crystal & symmetry & functional & remark & magnetic moment per atom [μ_B/atom] \\
\hline
Cu$_{3}$Mg$_{2}$SbO$_{6}$ & R-3c & HSE06 & - & 0.0 \\
Cu$_{2}$HgSiTe$_{4}$ & I-42m & HSE06+D3 & - & 0.0 \\
Sn$_{4}$SbTe$_{7}$ & P-3m1 & r²SCAN+rVV10 & - & 0.0 \\
cubic Laves phase LaMg$_{2}$ & - & r2SCAN & - & 0.0 \\
BaNd2ZnO5 & I4/mcm & r2SCAN & 4f moments left out & 0.0 \\
geikielite (MgTiO$_{3}$) & - & optB86b-vdW & - & 0.0 \\
SiS & Pnma & vdW-DF-cx & - & 0.0 \\
Ca$_{3}$Cu$_{4}$Zn$_{4}$ & Immm & r2SCAN & - & 0.0 \\